r2SCAN+rVV10 gives a 6-atom Mo cluster on bare β-Si3N4(0001) (unreacted with the surface) (remark: this method missed its lab check; an atom lies within the surface; the program warned about an electronic state; the surface is metastable, as it has a lower form; the flat form isn't level) an energy of the heaped or upright form less the flat-lying form of 0.64 eV.

r2SCAN+rVV10 predicts that Ti5/Ru(0001) (prior to any reaction with the substrate) (remark: this method missed its lab check; the program warned about an electronic state) has an energy of the heaped or upright form less the flat-lying form of 3.44 eV.

DFT-PBEsol predicts that a 6-atom Cu cluster on Al(111) (unreacted with the surface) (remark: the same calculation in r2SCAN+rVV10 missed its lab check) has an energy of the heaped or upright form less the flat-lying form of 0.63 eV.

DFT-PBEsol predicts that a 3-atom Sb cluster on monolayer WS2 (unreacted with the surface) (remark: the same calculation in r2SCAN+rVV10 missed its lab check; a much lower form may have been missed; the heaped form may be barely stable, or a saddle) has an energy of the heaped or upright form less the flat-lying form of 1.22 eV.

r2SCAN+rVV10 gives a 6-atom Au cluster on Pt(111) (unreacted with the surface) (remark: this method missed its lab check; a larger cell may hold a lower, longer shape; the program warned about an electronic state) an energy of the heaped or upright form less the flat-lying form of 0.41 eV.

RPBE gives a 5-atom Mn cluster on the bare TiN(100) surface (prior to any reaction with the substrate) (remark: the same calculation in r2SCAN+rVV10 missed its lab check) an energy of the heaped or upright form less the flat-lying form of -0.82 eV.

HSE06+D3(BJ)//r2SCAN+rVV10 predicts that a 2-atom iridium cluster on the α-cristobalite SiO2(101) surface functionalized with 4.9 Si-CH3 groups/nm² (prior to any reaction with the substrate) (remark: the same calculation in r2SCAN+rVV10 missed its lab check; rests on an intact structure that is metastable against reacting with the surface; the flat form isn't level) has an energy of the heaped or upright form less the flat-lying form of -0.31 eV.

r2SCAN+rVV10 gives Co6/Ag(111) (prior to any reaction with the substrate) (remark: this method missed its lab check) an energy of the heaped or upright form less the flat-lying form of -0.09 eV.

rev-vdW-DF2 predicts that Fe_6/Gr (prior to any reaction with the substrate) (remark: the same calculation in r2SCAN+rVV10 missed its lab check) has an energy of the heaped or upright form less the flat-lying form of -2.08 eV.

r2SCAN+rVV10 gives a 6-atom Ti cluster on the bare TaC(100) surface (prior to any reaction with the substrate) (remark: this method missed its lab check; its magnetic state differs between methods) an energy of the heaped or upright form less the flat-lying form of 1.19 eV.

r2SCAN+rVV10 gives a 6-atom Sb cluster on bare monoclinic HfO2(-111) (unreacted with the surface) (remark: this method missed its lab check; a larger cell may hold a lower, longer shape; the flat form isn't level) an energy of the heaped or upright form less the flat-lying form of -0.94 eV.

rev-vdW-DF2 gives a cluster of 6 Mo atoms on a MoS2 monolayer (prior to any reaction with the substrate) (remark: the same calculation in r2SCAN+rVV10 missed its lab check) an energy of the heaped or upright form less the flat-lying form of -2.29 eV.